First-principles data

NdIr2Cd (Pmma) was studied in MACE-MPA-0 (machine-learned potential), where its lowest optical phonon at the zone centre (negative if imaginary) equals 37.17 cm⁻¹.
C6H6Cl2N2O (P-1) was studied in rVV10, where its lowest optical phonon at the zone centre (negative if imaginary) equals 45.97 cm⁻¹.
Within r2SCAN meta-GGA, TiVPd4 (C2/m) is found to have a lowest optical phonon at the zone centre (negative if imaginary) of 103.4 cm⁻¹.
Within EAM (force field), Zr4FeCu3 (P4/mmm) is found to have a lowest optical phonon at the zone centre (negative if imaginary) of 78.45 cm⁻¹.
Sc2Sn (P4/nmm) was studied in PET-MAD-S 1.6 (machine-learned potential), where its lowest optical phonon at the zone centre (negative if imaginary) equals 87.34 cm⁻¹.
Mn2Li5Ga (Pbam) was studied in PET-OMat-S (machine-learned potential), where its lowest optical phonon at the zone centre (negative if imaginary) equals 31.33 cm⁻¹.
C14H4Cl6N4 (P-1) was studied in HSE06+D3(BJ), where its lowest optical phonon at the zone centre (negative if imaginary) equals 44.55 cm⁻¹.
Within Stillinger-Weber (force field), Zn3Hg5S8 (Pm) is found to have a lowest optical phonon at the zone centre (negative if imaginary) of 36.87 cm⁻¹.